quartz (silica) (P3_221, trigonal), Ag_i center, N↑ − N↓ equivalent to 1 μB at q = +2 and 0 μB at q = +1
functional: r2SCAN
remark: one charge would lose its carrier to a band; such energies were too low in their lab check
vertical emission energy if radiative (electron capture at charge +2): 6.04 eV
vertical photoionization energy (hole release from charge +2): 0.57 eV

amorphous 3:1:1 indium-gallium-zinc oxide, O atom (bonded to 3 In and 1 Zn; 3.53 Å from the defect) at an O vacancy holding one H (charge +1; as H on metal; the missing O was bonded to 3 In and 1 Ga; nearest metals Ga at 2.0 Å, In at 2.3 Å, In at 2.4 Å, In at 2.5 Å and In at 2.9 Å)
functional: r2SCAN
remark: not checked against measurements; a learned potential made the glass; without the cell's charged background, about 0.2 eV higher per unit of positive charge; with the core hole its sign may differ
initial-state O 1s binding-energy shift (relative to its element's mean in the defect-free film): 0.02 eV
initial-state O 1s binding-energy shift (relative to the same atom without the defect): 0.03 eV

hexagonal ZnO (P63mc) with Y substituting for 6.25% of the Zn atoms (2.6×10²¹ cm⁻³), neutral dopants in a periodic supercell, undoped r2SCAN lattice parameters, without SOC
functional: LAK on r2SCAN geometries
remark: not checked against measurements
band velocity relative to the undoped band's (corrected for the array's band folding, at the Fermi surface): 1
spectral weight kept by the unfolded band (at the Fermi surface): 93 %
share of the band on Y (at the Fermi surface): 3.6 %
share of the band on the replaced atom before doping (at the Fermi surface): 2.7 %

CHCHCHCHCC(ads) on Mo(110)
functional: rev-vdW-DF2
remark: this method missed its lab check
formation energy (against CH4(g) and H2(g)): 4.36 eV

gaseous HF, name: hydrogen fluoride
functional: ωB97X-D3(BJ)
zero-point energy: 0.256 eV
harmonic wavenumber: 4134 cm-1

dissociation of adsorbed cyclo[CCHCHCHCH] into cyclo[CCCHCHCH]* and H* on Ni/Si-terminated NiSi(111)
functional: rev-vdW-DF2
remark: this method missed its lab check
activation barrier from the adsorbed reactant: 0.87 eV

the gas-phase reaction Zn(N(CH3)2)(C2H5) → ZnH(C2H5) + CH3NCH2
functional: transition-state theory on PBE0-D3(BJ) with Lindemann falloff
remark: the same calculation in ωB97M-V missed its lab check on main-group rates
log10 of the rate constant in s⁻¹ (300 °C, in 100 Pa of N2): -3.0

gaseous ZrOI2, name: diiodooxozirconium
functional: ωB97M-V//ωB97X-D3(BJ)
remark: not checked against measurements; probably a little low, as the bonds to iodine come out too short
vertical electron affinity: 2.08 eV
anion vertical detachment energy: 2.34 eV

amorphous 10:1:1 indium-gallium-zinc oxide, In atom (bonded to 6 O; to 5 O without the defect; 3.64 Å from the defect) at an O vacancy holding one H (charge -1; as H on metal; the missing O was bonded to 3 In; nearest metals Ga at 1.6 Å, In at 2.1 Å, In at 2.1 Å, In at 2.2 Å and In at 3.9 Å)
functional: HSE06 on r2SCAN geometries
remark: such values missed their lab check, which had only other elements; a learned potential made the glass; it may ionize in a larger cell; metals trap two of the electrons, and in HSE06 such forms are almost never as stable as charge +1
quadrupole coupling C_Q of ¹¹⁵In: -161 MHz

reaction Ru(PhEt)(chd)(g) + 16 O3(g) → Ru(s) + C6H6(g) + 8 CO2(g) + 6 H2(g) + 16 O2(g), PhEt: ethylbenzene, chd: 1,3-cyclohexadiene
functional: rev-vdW-DF2
remark: this method missed its lab check, putting depositions too far uphill
electronic reaction energy: -52.43 eV
reaction free energy with each gas at 1 bar (200 °C): -62.39 eV
reaction free energy with each gas at 1 bar (300 °C): -64.30 eV
reaction free energy with each gas at 1 bar (400 °C): -66.18 eV

reaction Ti(N(CH3)2)3(NH3)(Cp)* → Ti(N(CH3)2)2(NH3)(Cp)* + N(CH3)2* on N/Ti-terminated TiN(100)
functional: RPBE//rev-vdW-DF2
remark: this method puts whole depositions too far uphill
reaction energy (each species adsorbed separately): -0.90 eV

Si–O bond cleavage in SiH(OH)2–OSiH3 (hydrogen silsesquioxane cluster model) by F⁻ in aqueous solution, 1 M etchant, 3 more waters treated explicitly, associative channel
functional: PBE0-D3(BJ)/SMD//B3LYP-D4
remark: this method missed its lab check
Gibbs energy barrier at 25 °C (largest rise from the reactants or any minimum reached first): 51.6 kJ/mol
log10 of the Eyring rate per bond in s⁻¹ (25 °C, 1 mol/L of etchant): 3.7

gaseous BBr2I, name: dibromoiodoborane
functional: binary-encounter-Bethe (BEB) theory on Hartree-Fock orbitals with an ωB97M-V threshold
remark: not checked against measurements
peak total electron-impact ionization cross section: 14.2 Å²
electron energy at the peak of the ionization cross section: 60 eV

Co substituting for Sc at the Σ5 (210)[001] symmetric tilt grain boundary in L12 Al3Sc, one solute atom per 1.12 nm²
functional: PBEsol
remark: not checked against measurements; the solute relaxes over 1 Å off that site
segregation energy from a substitutional site in bulk Al3Sc (negative if bound) (most stable site): -1.03 eV

amorphous 2:3:1 indium-gallium-zinc oxide, Zn atom (bonded to 4 O at 1.91 to 2.11 Å), pristine structure from quench run 2
functional: HSE06 on r2SCAN geometries
remark: such values missed their lab check; a learned potential made the glass
quadrupole coupling C_Q of ⁶⁷Zn: 15.7 MHz

amorphous In-Ga-Zn oxide (In:Ga:Zn = 1:2:1), O atom (bonded to 3 In; 2.81 Å from the defect) at an O vacancy holding two H (charge 0; as two H on metals; the missing O was bonded to 1 In, 2 Ga and 1 Zn; nearest metals Ga at 1.8 Å, Ga at 2.1 Å, In at 2.1 Å, Zn at 2.6 Å and Zn at 3.6 Å)
functional: HSE06 on r2SCAN geometries
remark: such values missed their lab check; a learned potential made the glass
quadrupole coupling C_Q of ¹⁷O: 6.18 MHz

gas-phase dissociation MgMe(OH)⁻ → MgMe⁻ + OH
functional: ωB97M-V//ωB97X-D3(BJ)
remark: not checked against measurements
dissociation energy at 0 K: 3.96 eV

amorphous Al2O3 with 7.2 OH/nm², reaction [C6H6N]* + MoCl5 → Cl* + [C6H6N]MoCl4 at a full inhibitor layer of aniline (bound by aniline + OH* → C6H6N* + H2O; 4.5 per nm²), less one molecule per cell,, lateral cell area 1.11 nm², under 10 Pa of gas
functional: transition-state theory on optB88-vdW//r2SCAN+rVV10
remark: not checked against measurements; from a constrained structure, not a true saddle; one patch of a glass that a learned potential made; the slab has a lower form; with estimated vibrations
log10 of the net rate per site in s⁻¹, ignoring competing reactions (250 °C): 1.0
log10 of the net rate per site in s⁻¹, ignoring competing reactions (400 °C): 0.2
log10 of the net rate per site in s⁻¹, ignoring competing reactions (550 °C): -0.2

hexagonal Ta9Ni2S6 (P-62m, hexagonal), structure optimized with r2SCAN
functional: r2SCAN
ballistic conductance per area (across the (0001) plane): 0.232 ×10¹⁵ S/m²
ballistic conductance per area (across the (10-10) plane): 0.0685 ×10¹⁵ S/m²
ballistic conductance per area (across the (11-20) plane): 0.0689 ×10¹⁵ S/m²
ballistic conductance per area (across the (10-11) plane): 0.220 ×10¹⁵ S/m²

a-Si2N2O with NH2, OH and NH surface densities of 1.7, 3.4 and 3.4 nm⁻², reaction O-[C3H9Si]* + HfCl4 → O-HfCl3* + [C3H9Si]Cl at a full inhibitor layer of (dimethylamino)trimethylsilane (bound by SiMe3(NMe2) + H* → SiC3H9* + C2H7N; 2.5 per nm²), less one molecule per cell,, slab cell with a surface area of 1.18 nm²
functional: r2SCAN+rVV10
remark: one patch of a glass that a learned potential made; the slab has a lower form
Bader charge of the reacting O atom at the transition state: -1.56 e
Bader charge of the reacting Si atom at the transition state: 2.87 e
Bader charge of the reacting Hf atom at the transition state: 2.58 e
Bader charge of the reacting Cl atom at the transition state: -0.67 e

polar orthorhombic HfO2 (space group 29) with a cation-site C fraction of 6.25%, zero external stress, random alloy modelled by one Hf30C2O64 SQS
functional: HSE06
remark: not checked against measurements
lattice constant a: 5.243 Å
lattice constant b: 5.048 Å
lattice constant c: 5.062 Å

gas-phase ion-pair dissociation e⁻ + SiFI → SiF⁺ + I⁻ + e⁻
functional: B2GP-PLYP-D3(BJ)//ωB97X-D3(BJ)
remark: not checked against measurements
thermochemical threshold energy at 0 K: 7.49 eV

hexagonal NiWP (P-62m, hexagonal), structure optimized with r2SCAN
functional: HSE06 + Boltzmann transport with a constant mean free path
remark: not checked against measurements
transverse orbital magnetoresistance Δρ/ρ (averaged over three axes, with field times mean free path at 100 T nm): 0.79 %
transverse orbital magnetoresistance Δρ/ρ (averaged over three axes, with field times mean free path at 1000 T nm): 27 %
longitudinal orbital magnetoresistance Δρ/ρ (averaged over three axes, with field times mean free path at 100 T nm): 0.29 %
longitudinal orbital magnetoresistance Δρ/ρ (averaged over three axes, with field times mean free path at 1000 T nm): 8.0 %

gaseous WO3, name: tungsten trioxide
functional: ωB97X-D3(BJ)
zero-point energy: 0.248 eV